Computed values

Formula; Symmetry; System; Theory; Net magnetic moment [μB/atom]
Ta2Co6B; Fm-3m; -; r²SCAN; 0.11
CrNi5; P-62m; (10-10) surface, 11.0 Å film; r²SCAN; 1.06
Pd5Ni7; -; (100) film, about 12 Å thick ({10-12} on the underlying hexagonal axes), with Fe for the outermost Pd; r²SCAN; 0.85
triclinic Rh2Pd13; P-1, No. 2; (001) slab, 7.6 Å thick film; PBEsol; 0.31
hexagonal FePt3; P6_3/mmc, No. 194; (0001) slab, 8.9 Å thick film; HSE06; 1.24
cubic Ti2CrIr; Fm-3m, No. 225; (110) slab, 4.3 Å thick film; r2SCAN+rVV10; 0.89
trigonal Ba2NiF6; P-3m1, No. 164; -; LDA; 0.22
tetragonal MnFe2Al3; P4/mmm, No. 123; (101) slab, 5.4 Å thick film; r²SCAN; 1.36